Computed values

| crystal | space group | case | theory | bond length N-Ge (at the defect) [Å] |
|---|---|---|---|---|
| hexagonal La2O3 | P-3m1 | Ge on La's site next to N on O's site, charge 0, at a 4-fold site of O, C1 but nearly Cs symmetry | RPBE at r²SCAN's lattice | 1.806 |